First-principles data

atomic Br adsorbed on Al-terminated Al3Ta(110) precovered with 7.2 Br per nm², 1.4 nm² surface supercell; rev-vdW-DF2 (remark: the surface itself rearranges; the layer rearranges into a lower form than its reference; the layer has a lower arrangement that the search missed; may include a further rebuilding of the surface); d(Br_ads–Al_surf), shortest 2.42 Å